DFT results

ScMnFe in Imma, #74 by r²SCAN => nearest-neighbour spacing d(Mn–Mn) 2.52 Å, nearest-neighbour spacing d(Fe–Fe) 2.53 Å, minimum scandium–iron bond distance d_min 2.97 Å
Li4Nb3V3Sb2O16 in Cm by HSE06 => theoretical smallest direct gap 1.80 eV
Tl2Y2HfSe6 in C2/m, #12 by r2SCAN+rVV10 => average Bader volume of Tl 31.5 Å³, average Bader volume of Y 15.1 Å³, average Bader volume of Hf 13.4 Å³, average Bader volume of Se 35.0 Å³
Ti4InSbN2 in P-6m2 by r²SCAN => L* 78, a* value -1, colour coordinate b* 2, CIELAB chroma 2
LaRh2Sb in R-3m, #166 by r²SCAN => Fermi-level DOS including spin-orbit effects 0.70 per eV per atom
Y2CuSi3 in Imm2, #44 by r²SCAN => real permittivity ε′ at 633 nm 2.6, imaginary part of the relative permittivity at 633 nm 17
Ti3FeAl3Ge2 in P-62m, #189 by r²SCAN => plasma energy ħω_p 1.99 eV, RMS Fermi velocity 2.27 ×10⁵ m/s, interconnect figure of merit ρλ 33.7 ×10⁻¹⁶ Ω m², lowest Drude plasma frequency 0.99 eV, ωp,max 2.33 eV, ρ0λ along the best axis 25.6 ×10⁻¹⁶ Ω m²
Ba2SrOsO6 in I4/m, #87 by r²SCAN => ρ × λ (worst axis) 331 ×10⁻¹⁶ Ω m²
AgGaCl4 in P-42c by r2SCAN+rVV10 shifted to the HSE06 gap => refractive index in the long-wavelength limit 1.73, ion-clamped dielectric constant 3.00, refractive index at 589 nm 1.76, optical anisotropy Δn in the long-wavelength limit 0.012, birefringence at 589 nm 0.015, Abbe number Vd 39
YAu3 in Pm-3n by r²SCAN => interband imaginary permittivity ε″ at 3 eV 13, interband imaginary permittivity ε″ at 5 eV 6.3
LaAu2Sn in P6_3/mmc, #194 by r²SCAN => volume 24 Å³/atom
Sr3ZnNiO6 in R-3c, #167 by r2SCAN+U => volume 13 Å³/atom
B-Nb2O5 in C2/c, #15 by r²SCAN => average Bader volume of Nb 9.2 Å³, average Bader volume of O 13.2 Å³
La2CoCrO6 in R-3, #148 by r2SCAN+U => electron DOS effective mass 3.5 m_e, electron effective density of states (Nc) at 300 K 1.6e+20 per cm³, energy separation to the next conduction band of the same spin 0.00 eV, energy separation to the opposite-spin conduction band minimum 0.27 eV, hole effective mass mp* 4.0 m_e, density of states effective mass of holes 5.4 m_e
Ac2HgF8 in C2/m, #12 by r2SCAN shifted to the HSE06 gap => refractive index at 589 nm for light polarized at 45° to a 1.65, index of refraction along b at a wavelength of 589 nm 1.66, refractive index n for 589 nm light polarised at 22° to the c axis 1.68
Ir2In3 in P-3m1, #164 by r²SCAN => plasma energy ħω_p 5.38 eV, RMS Fermi velocity 5.87 ×10⁵ m/s, interconnect figure of merit ρλ 10.8 ×10⁻¹⁶ Ω m², lowest Drude plasma frequency 4.14 eV, ωp,max 5.90 eV, ρ0λ along the best axis 9.10 ×10⁻¹⁶ Ω m²